DFT results

low-density amorphous structure of InGaZnO<sub>4</sub> at 4.75 grams per cubic centimetre, O atom (bonded to 3 In; 3.22 Å from the defect) at interstitial H (charge +1; as a hydroxyl; nearest metals In at 2.8 Å, In at 2.8 Å, Ga at 2.8 Å, In at 2.9 Å and Ga at 2.9 Å) by r2SCAN meta-GGA (remark: not checked against measurements; a learned potential made the glass; without the cell's charged background, about 0.2 eV higher per unit of positive charge; with the core hole its sign may differ) → O 1s binding energy shift in the initial-state approximation, relative to the O mean in the pristine film -0.07 eV, O 1s binding energy shift in the initial-state approximation, relative to the same atom without the defect 0.20 eV